Calculated properties

Compound; Case; Theory; Remark; Al 2p3/2 core-level shift vs. Al bonded to 3 C in gas-phase Al(CH3)3 [eV]
GaAs(110) fully covered with Ga-OH and As-H groups (one OH per top Ga, one H per top As); "Al atom (in C2H6Al; bonded to 2 C, and to 2 O of the surface) of the adsorbed product of the step O-H* + AlMe3 → O-AlMe2* + CH4, surface concentration Γ = 0.74 nm⁻²"; PBEsol ΔSCF on r²SCAN+rVV10 geometries; "not checked against measurements; the surface is metastable, as it has a lower form; the product may have lower forms"; -2.27